First-principles data

Formula; Symmetry; Case; Theory; Remark; Result
cubic BAs; -; molybdenum at the boron position (Mo_B); r2SCAN meta-GGA; -; "distance from the Mo atom to its nearest neighbour, As (charge +1) 2.33 Å; displacement of the Mo atom from the lattice site (charge +1) 0.19 Å"
O(2×1)/Mo(110) with threefold-hollow adsorption at θ_O = 0.5; -; "surface Mo atom (bonded to O and 10 Mo, and to Cl of the adsorbate; 1.1 Å below the adsorbate-free surface's top heavy atom; one of 5 alike) beside reacted MoCl5 (split into Cl4Mo (on Mo and O) and Cl (on Mo)), coverage = 0.89/nm2"; r2SCAN ΔSCF on r2SCAN+rVV10 geometries; "its lab check passed, but had no case like this; other products may be lower"; "core-level Mo 3d5/2 binding energy (from the Fermi level, calibrated to one measured line) 228.12 eV; core-level Mo 3d5/2 binding-energy shift (relative to the substrate's own line) 0.22 eV; initial-state part of the Mo 3d5/2 shift (relative to the substrate's own line) 0.36 eV; final-state (screening) part of the Mo 3d5/2 shift (relative to the substrate's own line) -0.14 eV"
gaseous ScCl2(SMe); -; name: dichloro(methanethiolato)scandium; ωB97M-V//ωB97X-D3(BJ); -; "Sc 3d share of the extra electron's orbital in the relaxed anion 60 %; Sc 4s share of the extra electron's orbital in the relaxed anion 23 %; share of the extra electron's orbital in the relaxed anion that lies outside the free atoms' occupied shells 17 %; root-mean-square radius of the extra electron's orbital in the relaxed anion 1.6 Å"
an O vacancy holding one H in amorphous InGaZnO4; -; charge -1, with H bonded to Ga at 1.67 Å, Zn at 1.87 Å, and 2.54 Å from the nearest O; r2SCAN meta-GGA; "a learned potential made the glass; this method's wavenumbers just missed their lab check"; "highest harmonic wavenumber of H 1451 cm-1; Bader charge of H -0.47 e"
isolated system of one neutral indium atom and one neutral lutetium atom; -; lowest state found, E(AB) − E(A) − E(B); scalar-relativistic MP2; not checked against measurements; "interaction energy (1 Å apart) 254.8 eV; interaction energy (1.1 Å apart) 164.9 eV; interaction energy (1.2 Å apart) 108.7 eV; interaction energy (1.3 Å apart) 72.63 eV; interaction energy (1.4 Å apart) 48.87 eV; interaction energy (1.5 Å apart) 32.98 eV"
a-In–Ga–Zn–O with cation ratio In:Ga:Zn = 4:1:1; -; "O atom (bonded to 4 In; 2.98 Å from the defect) at an O vacancy holding one H (charge +1; as H on metal; the missing O was bonded to 3 In and 1 Zn; nearest metals In at 2.0 Å, In at 2.2 Å, Zn at 2.3 Å, In at 2.4 Å and Zn at 3.2 Å)"; LAK on r2SCAN geometries; "such values missed their lab check; a learned potential made the glass"; quadrupole coupling C_Q of ¹⁷O -1.14 MHz
oxygen vacancy in amorphous Ga–Zn–O (Ga:Zn = 5:1); -; N = 174 atoms, sample 4; DD-PBE0 + transition-state theory with r2SCAN prefactors; "a learned potential made the glass; not checked against measurements"; "log10 of the defect's diffusivity in cm²/s (charge +2, at 100 °C) -20.7; log10 of the defect's diffusivity in cm²/s (charge +2, at 200 °C) -16.7; log10 of the defect's diffusivity in cm²/s (charge +2, at 300 °C) -14.0; log10 of the defect's diffusivity in cm²/s (charge +2, at 400 °C) -12.2"
gas-phase dissociative ionization e⁻ + SiCpF2 → SiF2 + Cp⁺ + 2 e⁻; -; -; CCSD(T)//ωB97X-D3(BJ); not checked against measurements; thermochemical threshold energy at 0 K 9.41 eV
In-Zn-O in the amorphous phase (In:Zn at. ratio 1:1); -; Zn atom (bonded to 4 O at 1.98 to 2.00 Å), defect-free, melt-quenched sample 2; r2SCAN meta-GGA; "such values missed their lab check; a learned potential made the glass"; "quadrupole coupling C_Q of ⁶⁷Zn -8.5 MHz; field-gradient asymmetry η 0.59"
OH-terminated amorphous Al2O3 (7.2 OH nm⁻²); -; aniline adsorbed, surface cell area 1.11 nm², p = 10 Pa; transition-state theory on ωB97M-V//r2SCAN+rVV10; "not checked against measurements; one patch of a glass that a learned potential made; the slab has a lower form"; log10 of the equilibrium fractional coverage by the intact molecule, ignoring reactions (250 °C) -0.3
F on O's site in amorphous In-Ga-Zn oxide (In:Ga:Zn = 3:1:2); -; at an O site originally bonded to In at 2.10 Å, In at 2.18 Å, In at 2.21 Å, In at 2.27 Å; HSE06 (relaxed in HSE06); "a learned potential made the glass; not checked against measurements; one site in one model; includes a lasting rearrangement of the glass"; transition level below conduction band (+1/-1) -1.30 eV
dissociative electron attachment to gas-phase Hf(SH)2 yielding rearranged Hf(SH)⁻ and SH; -; -; PBE0-D3(BJ)//ωB97X-D3(BJ); not checked against measurements; thermochemical threshold energy at 0 K 1.38 eV
Sn-alloyed polar Pca2₁ HfO2 with Sn on 3.12% of cation sites; -; fully relaxed, single Hf31SnO64 SQS; DFT (PBEsol); not checked against measurements; "lattice constant a 5.231 Å; lattice constant b 5.017 Å; lattice constant c 5.044 Å"
a-In–Ga–Zn–O with cation ratio In:Ga:Zn = 1:2:1; -; "In atom (neighbours O at 2.14, 2.27, 2.28, 2.33 and 2.33 Å; H at 1.79 and 2.40 Å; nearest metal Ga at 3.05 Å; 1.79 Å from the defect) at an O vacancy holding two H (charge 0; as two H on metals; the missing O was bonded to 1 In, 2 Ga and 1 Zn; nearest metals Zn at 1.9 Å, Ga at 2.0 Å, In at 2.2 Å, Ga at 3.0 Å and Ga at 3.2 Å)"; r2SCAN meta-GGA; "such values missed their lab check, which had only other elements; a learned potential made the glass; includes a lasting rearrangement of the glass"; "quadrupole coupling C_Q of ¹¹⁵In -363 MHz; field-gradient asymmetry η 0.62"
a free-standing (110) film of 8 cation layers cut from monoclinic (P21/c) HfO2; -; with 1 HF taken up on each face per 38 Å² cell; r2SCAN+rVV10; not checked against measurements; "mean bond length in cation layer 1 (counted from the surface, mean of both faces) 2.072 Å; mean bond length in cation layer 2 (counted from the surface, mean of both faces) 2.129 Å; mean bond length in cation layer 3 (counted from the surface, mean of both faces) 2.119 Å; mean bond length in cation layer 4 (counted from the surface, mean of both faces) 2.125 Å"
breakup of surface-bound CH3NH2 into surface-bound CH3NH and H fragments on (021)-oriented, Si-terminated C49 TiSi2 (crystal axes chosen so that a < c < b); -; -; optB88-vdW//rev-vdW-DF2; the same calculation in rev-vdW-DF2 missed its lab check; "activation barrier from the adsorbed reactant 0.63 eV; energy of the transition state relative to the gas-phase reactant -0.37 eV"
amorphous SiO2 surface at a coverage of 4.1 Si-CH3 groups per nm²; -; "surface O atom (bonded to 2 Si, and to Hf of the adsorbate; 1.5 Å below the adsorbate-free surface's top heavy atom; one of 2 alike) beside intact adsorbed HfBr4, coverage = 0.69/nm2"; r2SCAN ΔSCF on r2SCAN+rVV10 geometries; "its lab check passed, but had no case like this; one small patch, and a learned potential made the glass"; "core-level O 1s binding energy (from the vacuum level of the adsorbate-free surface, calibrated to one measured line) 537.81 eV; core-level O 1s binding-energy shift (relative to the substrate's own line) 0.47 eV; initial-state part of the O 1s shift (relative to the substrate's own line) 0.70 eV; final-state (screening) part of the O 1s shift (relative to the substrate's own line) -0.23 eV"
gas-phase reaction BiMe2Ph → BiMe2 + Ph; -; -; a collision-limit estimate on ωB97M(2)//PBE0-D3(BJ); not checked against measurements; "log10 of an upper bound on the high-pressure rate constant in s⁻¹ (200 °C) -10.2; log10 of an upper bound on the high-pressure rate constant in s⁻¹ (300 °C) -5.1; log10 of an upper bound on the high-pressure rate constant in s⁻¹ (400 °C) -1.5"
CsK2; P6_3/mmc; structure optimized with r2SCAN; r2SCAN with spin–orbit coupling; -; mean Fermi velocity 5.73 ×10⁵ m/s
an O vacancy near the interface of amorphous Al2O3 on amorphous SiO2; -; 3.1 Å into the amorphous SiO2 from interface 1, at a site bonded to 2 Si, Fermi level at the VBM of amorphous Al2O3, against O2 molecules; HSE06 hybrid DFT; "one site in one model; includes a wider rearrangement of the stack; not checked against measurements"; "formation energy (charge +2) 1.32 eV; formation energy (charge +1) 4.00 eV"
gaseous InCl2(dmae); -; name: dichloro(2-dimethylaminoethoxo)indium; ωB97X-D3(BJ); -; zero-point energy 4.049 eV
first transition state in the aqueous cleavage of the Si-O bond of Si(CH2NH2)(OH)2-OSiH3 (a cluster model of a low-k film or a silane's monolayer) by HF; -; "3 further explicit waters, etchant at 1 mol/L, associative path; at this point: Si-F forms"; B3LYP-D4/C-PCM; -; "Si-O distance (bond to the leaving group) 1.664 Å; magnitude of the imaginary frequency 150 cm-1; Si-F distance (forming bond) 2.282 Å; angle between the forming bond and the bond to the leaving group 178 degrees"
Si3Ge (P-4m2) with Al on 4.17% of the Si sites (1.5×10²¹ cm⁻³); -; ordered alloy, periodic array of neutral dopants, site beside 2 Si and 2 Ge, at the undoped r2SCAN lattice, site symmetry mm2, no spin-orbit coupling; HSE06 on r2SCAN geometries; not checked against measurements; theoretical band gap of the undoped host 0.905 eV
4H-SiC; P6_3mc; cobalt at the silicon position (Co_Si), Si(h) site, total magnetization 3 μ_B (q = 0) and 4 μ_B (q = -1), metastable structure at q = 0; HISS; "the spin is unsure; such values missed their lab check"; "relaxation energy (charge 0, from the geometry of charge -1) 0.30 eV; Huang Rhys factor (charge 0, from the geometry of charge -1) 4.5; effective phonon energy (charge 0, along the 0/-1 configuration coordinate) 57 meV; relaxation energy (charge -1, from the geometry of charge 0) 0.32 eV; Huang Rhys factor (charge -1, from the geometry of charge 0) 4.6; effective phonon energy (charge -1, along the 0/-1 configuration coordinate) 61 meV"
rutile TiO2; -; molybdenum at the titanium position (Mo_Ti); r2SCAN with HSE06 band edges; -; "zero phonon line (hole capture at charge +1) 2.25 eV; relaxation energy (hole capture at charge +1) 0.96 eV; mean phonon energy (hole capture at charge +1) 76 meV; lower bound on the Huang Rhys factor (hole capture at charge +1) 12.7; classical barrier to nonradiative capture (hole capture at charge +1) 0.43 eV; emission width at 300 K (hole capture at charge +1) 0.67 eV"
gaseous RuCl2(CO)3; -; name: tricarbonyldichlororuthenium; PBE0-D3(BJ)//ωB97X-D3(BJ); not checked against measurements; "vertical ionization energy 9.60 eV; adiabatic ionization energy 9.31 eV; vertical electron affinity 2.34 eV; adiabatic electron affinity 2.81 eV; anion vertical detachment energy 3.24 eV"
the 180° domain wall on (110) in tetragonal PbTiO3; -; with a and b clamped to SrTiO3; r2SCAN meta-GGA; not checked against measurements; "wall energy 211.6 mJ/m²; barrier for the whole wall to move one step 161.4 mJ/m²; change in polarization across the wall 207.1 μC/cm²"
m-ZrO2(-111) hydroxylated with 4.5 bridging OH nm⁻²; -; reaction HfCl4 → HfCl3* + Cl*, 1.33 nm² of surface per supercell; r2SCAN+rVV10; the product is barely a minimum; "length of the new Hf-O bond in the product 2.12 Å; length of the new Cl-Zr bond in the product 2.51 Å"
La3Tl5; Cmcm; structure optimized with r2SCAN, axes chosen so that c > a > b; PBEsol + Boltzmann transport with a constant mean free path; the same calculation in r2SCAN missed its lab check; "ordinary weak-field Hall coefficient at 295 K (negative if electron-like) (field along a) -4.26 ×10⁻¹⁰ m³/C; ordinary weak-field Hall coefficient at 295 K (negative if electron-like) (field along b) -1.55 ×10⁻¹⁰ m³/C; ordinary weak-field Hall coefficient at 295 K (negative if electron-like) (field along c) 0.403 ×10⁻¹⁰ m³/C; ordinary weak-field Hall coefficient at 295 K (negative if electron-like) (averaged over directions) -1.80 ×10⁻¹⁰ m³/C"
Ti(OH)4(H2O)2 + C3H4O4 = TiO(C3H2O4)(H2O)3 + 2 H2O (aqueous); -; ligand, in any protonation state: malonate; ωB97M-V/C-PCM//B3LYP-D4 with no outer waters; not checked against measurements, and ωB97M-V/SMD's mean absolute error on binding constants is 8.1 log units; log10 of the equilibrium constant at 25 °C 5.5
the gas-phase reaction YFCl2 → YCl2 + F; -; -; a collision-limit estimate on PBE0-D3(BJ); not checked against measurements; "log10 of an upper bound on the high-pressure rate constant in s⁻¹ (200 °C) -54.4; log10 of an upper bound on the high-pressure rate constant in s⁻¹ (300 °C) -42.0; log10 of an upper bound on the high-pressure rate constant in s⁻¹ (400 °C) -33.2"
gas-phase dissociative electron attachment e⁻ + MoO2(NEt2) → MoO2⁻ + NEt2; -; -; r2SCAN-D4//ωB97X-D3(BJ); not checked against measurements; thermochemical threshold energy at 0 K 1.81 eV